Calculated properties

transition-state theory on PBEsol with r2SCAN+rVV10's prefactor run on single Cu adatom at an Ag-substituted A-type step of Cu(111), with every second edge atom replaced by Ag (remark: the same calculation in r2SCAN+rVV10 missed its lab check on barriers; the added element's arrangement is assumed; the prefactor is assumed, and may be tenfold off) finished: push-out rate per path for descending the step at 25 °C = 3.4e+06 s⁻¹, push-out rate per path for descending the step at 100 °C = 4.8e+07 s⁻¹, push-out rate per path for descending the step at 250 °C = 1e+09 s⁻¹, push-out rate per path for descending the step at 400 °C = 5.5e+09 s⁻¹
transition-state theory on r2SCAN+rVV10 run on single Ir adatom at a B-type step on Ir(111) with Ag in every other edge site (remark: this method missed its lab check on barriers; the adatom is metastable, as it's lower once it enters or rearranges the surface; the added element's arrangement is assumed; the prefactor is assumed, and may be tenfold off) finished: push-out rate per path for descending the step at 25 °C = 11000 s⁻¹, push-out rate per path for descending the step at 100 °C = 510000 s⁻¹, push-out rate per path for descending the step at 250 °C = 4.2e+07 s⁻¹, push-out rate per path for descending the step at 400 °C = 4.9e+08 s⁻¹